{"compound": "HfC", "space_group": "Fm-3m", "system": "neutral Hf vacancy", "method": "optB86b-vdW on r2SCAN geometries", "remark": "not checked against measurements; the vacancy reconstructs", "defect formation energy with the Hf chemical potential set to bulk Hf [eV]": 9.04}
{"compound": "O_i near the a-HfO2/a-In3GaZn2O8 interface", "system": "5.1 Å into the amorphous HfO2 from interface 1, bonded to 3 Hf + 1 O at charge +2, bonded to 3 Hf at charge -2, Fermi level at the VBM of amorphous In3GaZn2O8, against O2 molecules", "method": "HISS", "remark": "one site in one model; the defect moves or rebonds away from this site; not checked against measurements", "formation energy of the +2 charge state [eV]": 0.45, "formation energy of the 0 charge state [eV]": 0.65}
{"compound": "N_O substitutional defect near the Al2O3/Al0.25Ga0.75N(0001) interface", "system": "2.9 Å into the amorphous Al2O3 from interface 2, the N face, (000-1), of Al0.25Ga0.75N against Al2O3, at a site bonded to 3 Al, Fermi level at the VBM of Al0.25Ga0.75N, against N2 molecules and O2 molecules", "method": "r2SCAN meta-GGA", "remark": "one site in one model; its depth differs with its charge; not checked against measurements", "formation energy of the +1 charge state [eV]": 6.03}
{"compound": "CH2CHCH2 on Al/Ir-terminated IrAl(110) with 3.9 preadsorbed Al atoms/nm²", "system": "1.02 nm² cell", "method": "r2SCAN+rVV10//rev-vdW-DF2", "remark": "the same calculation in rev-vdW-DF2 missed its lab check on clean surfaces", "formation energy referenced to gas-phase CH4 and H2 [eV]": 1.57, "ΔE_ads relative to the clean surface (positive = weaker adsorption) [eV]": -0.53}
{"compound": "an O vacancy near the interface of GeO2 on Ge(001)", "system": "0.4 Å into the amorphous GeO2 from interface 1, at a site bonded to 2 Ge, Fermi level at the VBM of Ge, against O2 molecules", "method": "HISS", "remark": "one site in one model; not checked against measurements", "formation energy of the +1 charge state [eV]": 3.83, "formation energy of the 0 charge state [eV]": 3.63, "formation energy of the -1 charge state [eV]": 5.02, "formation energy of the -2 charge state [eV]": 5.72}
{"compound": "O vacancy near the interface of SiO2 on the polar faces of 4H-SiC", "system": "1.7 Å into the amorphous SiO2 from interface 2, the C face, (000-1), of 4H-SiC against SiO2, at a site bonded to 2 Si, Fermi level at the VBM of 4H-SiC, against O2 molecules", "method": "r2SCAN meta-GGA", "remark": "one site in one model; involves a charge that breaks a bond of the interface's own; not checked against measurements", "formation energy of the -1 charge state [eV]": 7.97, "formation energy of the -2 charge state [eV]": 10.99}
{"compound": "Ti(NH2)Cp2 adsorbed on N/Ti-terminated TiN(100)", "method": "r2SCAN+rVV10//rev-vdW-DF2", "remark": "the same calculation in rev-vdW-DF2 missed its lab check", "formation energy referenced to solid Ti and gas-phase CH4, NH3 and H2 [eV]": 8.89}
{"compound": "CH2CH2I on the (0001) surface of ruthenium precovered with 9.8 oxygen atoms per nm²", "system": "1.02 nm² cell", "method": "optB88-vdW//rev-vdW-DF2", "remark": "the same calculation in rev-vdW-DF2 missed its lab check on clean surfaces", "formation energy w.r.t. CH4(g) + HI(g) + H2(g) [eV]": 0.86}
{"compound": "H interstitial near the o-HfO2(100)/a-SiO2 interface", "system": "1.8 Å into the amorphous SiO2 from interface 1, bonded to 1 O at charge +1, bonded to 1 Si at charge -1, Fermi level at the VBM of orthorhombic HfO2, against H2 molecules", "method": "HSE06 hybrid DFT", "remark": "one site in one model; not checked against measurements", "formation energy of the +1 charge state [eV]": -3.37, "formation energy of the -1 charge state [eV]": 4.04}
{"compound": "CCC adsorbed on the Al/Cu-terminated (001) surface of η2-CuAl, indexed with b < c < a", "method": "optB88-vdW//rev-vdW-DF2", "remark": "the same calculation in rev-vdW-DF2 missed its lab check", "formation energy referenced to gas-phase CH4 and H2 [eV]": 6.36}
{"compound": "O interstitial at the SiO2/Si0.75Ge0.25(001) interface (Si0.75Ge0.25 strained to Si)", "system": "1.0 Å into the Si0.75Ge0.25 from interface 2, bonded to 2 Si at charge 0, Fermi level at the VBM of Si0.75Ge0.25, against O2 molecules", "method": "r2SCAN meta-GGA", "remark": "one site in one model; not checked against measurements", "formation energy of the 0 charge state [eV]": -3.98}
{"compound": "C2H5 on Mo(110) with 3.6 preadsorbed PF3 per nm²", "system": "1.12 nm² cell", "method": "RPBE//rev-vdW-DF2", "remark": "the same calculation in rev-vdW-DF2 missed its lab check on clean surfaces", "formation energy referenced to gas-phase CH4 and H2 [eV]": 1.20, "ΔE_ads relative to the clean surface (positive = weaker adsorption) [eV]": -0.12}
{"compound": "Ga vacancy near the SiO2/GaN(1-100) interface", "system": "3.4 Å into the GaN from interface 2, at a site bonded to 4 N, Fermi level at the VBM of GaN, against α-Ga", "method": "HISS", "remark": "one site in one model; a broken-symmetry spin state; a hybrid's energy for a metal is a doubtful reference; not checked against measurements", "formation energy of the +1 charge state [eV]": 6.72}
{"compound": "HCO on Rh(211) in the presence of preadsorbed acac (1.7 ligands/nm²)", "system": "1.78 nm² cell, acac: acetylacetonate", "method": "RPBE//rev-vdW-DF2", "remark": "the same calculation in rev-vdW-DF2 missed its lab check on clean surfaces", "formation energy w.r.t. CH4(g) + H2O(g) + H2(g) [eV]": 1.57}
{"compound": "N on O's site in amorphous In-Ga oxide (In:Ga = 1:5)", "system": "at an O site originally bonded to Ga at 1.86 Å, Ga at 1.89 Å, In at 2.08 Å, Fermi level at the conduction band minimum, against ½N2 and ½O2", "method": "DD-PBE0", "remark": "a learned potential made the glass; not checked against measurements, and a related check on crystals missed; one site in one model; includes a lasting rearrangement of the glass", "energy required to form the defect in charge state +1 [eV]": 7.43}
{"compound": "acac adsorbed on Al-terminated θ-CuAl2(001) precovered with 10.9 Al per nm²", "system": "1.83 nm² cell, acac: acetylacetonate", "method": "r2SCAN+rVV10//rev-vdW-DF2", "remark": "the same calculation in rev-vdW-DF2 missed its lab check on clean surfaces; the surface itself rearranges; the layer rearranges into a higher form than its reference, and a lower one may exist", "formation energy w.r.t. CH4(g) + H2O(g) + H2(g) [eV]": 3.41}
{"compound": "H_i near the a-Al2O3/1L-WSe2 interface", "system": "0.4 Å into the monolayer WSe2 from interface 2, bonded to 1 O at charge +1, bonded to 2 Al at charge -1, Fermi level at the VBM of monolayer WSe2, against H2 molecules", "method": "HSE06+D3(BJ)", "remark": "one site in one model; its depth differs with its charge; not checked against measurements", "formation energy of the +1 charge state [eV]": -0.66, "formation energy of the -1 charge state [eV]": 1.93}
{"compound": "hydrogen atom adsorbed on Al/Rh-terminated RhAl (110) at an AlCl precoverage of 5.9 per nm²", "system": "1.01 nm² cell", "method": "rev-vdW-DF2", "remark": "this method missed its lab check on clean surfaces", "formation energy relative to H2(g) [eV]": -0.01, "ΔE_ads relative to the clean surface (positive = weaker adsorption) [eV]": 0.49}
{"compound": "oxygen interstitial (O_i) in a-In-Ga-Zn-O with In:Ga:Zn = 2:3:1", "system": "at a site where it rests at charge 0 as a peroxide ion, with O bonded to In at 2.11 Å, In at 2.17 Å, and O bonded to In at 2.12 Å, In at 2.12 Å, Fermi level at the conduction band minimum, against ½O2", "method": "HSE06 hybrid DFT", "remark": "a learned potential made the glass; not checked against measurements, and a related check on crystals missed; one site in one model; includes a lasting rearrangement of the glass", "energy required to form the defect in charge state -2 [eV]": -1.32}
{"compound": "V_Ge near the HfO2/Ge(001) interface", "system": "3.2 Å into the Ge from interface 1, the upper (001) face of Ge against HfO2, at a site bonded to 4 Ge, Fermi level at the VBM of Ge, against Ge", "method": "r2SCAN meta-GGA", "remark": "one site in one model; includes a wider rearrangement of the stack; not checked against measurements", "formation energy of the 0 charge state [eV]": 1.29}
{"compound": "atomic N adsorbed on Si-terminated NbSi2(10-12) precovered with 2.0 N per nm²", "system": "1.53 nm² cell", "method": "optB88-vdW//rev-vdW-DF2", "remark": "the same calculation in rev-vdW-DF2 missed its lab check on clean surfaces; the surface itself rearranges; the search may have missed a lower arrangement of the layer", "formation energy referenced to gas-phase NH3 and H2 [eV]": -0.46, "ΔE_ads relative to the clean surface (positive = weaker adsorption) [eV]": 0.07}
{"compound": "near-interface Si_Ga in an a-HfO2/a-InGa3Zn2O8 stack", "system": "0.6 Å into the amorphous InGa3Zn2O8 from interface 2, at a site bonded to 4 O, Fermi level at the VBM of amorphous InGa3Zn2O8, against Si and α-Ga", "method": "r2SCAN meta-GGA", "remark": "one site in one model; not checked against measurements", "formation energy of the +1 charge state [eV]": -4.00}
{"compound": "SiFI2 adsorbed on Mo/Si-terminated tetragonal MoSi2(110)", "method": "r2SCAN+rVV10//rev-vdW-DF2", "remark": "the same calculation in rev-vdW-DF2 missed its lab check", "formation energy relative to HF(g), SiH4(g), HI(g) and H2(g) [eV]": -5.24}
{"compound": "missing O atom near the interface of a Si2N2O film on Si(001)", "system": "0.3 Å into the amorphous Si2N2O from interface 1, at a site bonded to 2 Si, Fermi level at the VBM of Si, against O2 molecules", "method": "HSE06 hybrid DFT", "remark": "one site in one model; the carrier is trapped on other atoms nearby; not checked against measurements", "formation energy of the +1 charge state [eV]": 5.11}
{"compound": "cyclo[CH(SiH)CHCHCHCH]* on Si/Ti-terminated C54-type TiSi2 (131) (cell axes a < b < c)", "method": "r2SCAN+rVV10//rev-vdW-DF2", "remark": "the same calculation in rev-vdW-DF2 missed its lab check; some starts fell apart, so it may be short-lived", "formation energy w.r.t. SiH4(g) + CH4(g) + H2(g) [eV]": 4.51}
{"compound": "NH2 on (010)-oriented ScSi with a mixed Sc/Si terminating layer (crystal axes chosen so that c < a < b)", "method": "r2SCAN+rVV10//rev-vdW-DF2", "remark": "the same calculation in rev-vdW-DF2 missed its lab check", "formation energy referenced to gas-phase NH3 and H2 [eV]": -1.45}
{"compound": "H interstitial close to the Ge(001)/SiO2 interface", "system": "0.4 Å into the amorphous SiO2 from interface 2, bonded to 1 O at charge +1, bonded to 1 O at charge -1, Fermi level at the VBM of Ge, against H2 molecules", "method": "r2SCAN meta-GGA", "remark": "one site in one model; includes a wider rearrangement of the stack; its rebonding leaves an atom further out short of a bond; the H stays a proton, with its electrons on the stack's own atoms; its depth differs with its charge; not checked against measurements", "formation energy of the -1 charge state [eV]": 0.74}
{"compound": "H adsorbed on the Si-terminated (112) surface of tetragonal WSi2 with 12.1 preadsorbed F atoms per nm²", "system": "1.24 nm² cell", "method": "rev-vdW-DF2", "remark": "this method missed its lab check on clean surfaces; the surface itself rearranges; the layer has a lower arrangement that the search missed; the search may have missed a lower arrangement of the layer; may include a further rebuilding of the surface", "formation energy relative to H2(g) [eV]": -0.39, "ΔE_ads relative to the clean surface (positive = weaker adsorption) [eV]": 0.18}
{"compound": "V_Si near the HfO2/Si(001) interface", "system": "4.6 Å into the Si from interface 2, the lower (001) face of Si against HfO2, at a site bonded to 4 Si, Fermi level at the VBM of Si, against Si", "method": "r2SCAN meta-GGA", "remark": "one site in one model; the defect moves or rebonds away from this site; not converged with the cell's size; not checked against measurements", "formation energy of the -2 charge state [eV]": 4.80}
{"compound": "N on O's site near the interface of amorphous Al2O3 on amorphous InGaZnO4", "system": "2.7 Å into the amorphous InGaZnO4 from interface 2, at a site bonded to 1 Ga + 2 In + 1 Zn, Fermi level at the VBM of amorphous InGaZnO4, against N2 molecules and O2 molecules", "method": "HSE06 hybrid DFT", "remark": "one site in one model; includes a wider rearrangement of the stack; not checked against measurements", "formation energy of the +2 charge state [eV]": -0.16, "formation energy of the +1 charge state [eV]": 1.94, "formation energy of the -1 charge state [eV]": 5.94}
{"compound": "CH3NH adsorbed on Al/Ru-terminated RuAl(110)", "method": "RPBE//rev-vdW-DF2", "remark": "the same calculation in rev-vdW-DF2 missed its lab check", "formation energy w.r.t. CH4(g) + NH3(g) + H2(g) [eV]": 1.05}
{"compound": "SiH2CH3 on Si-terminated Mo3Si(110) with 7.4 preadsorbed CH3 per nm²", "system": "1.35 nm² cell", "method": "rev-vdW-DF2", "remark": "this method missed its lab check on clean surfaces; the layer has a lower arrangement that the search missed", "formation energy w.r.t. CH4(g) + SiH4(g) + H2(g) [eV]": -0.22, "ΔE_ads relative to the clean surface (positive = weaker adsorption) [eV]": 0.86}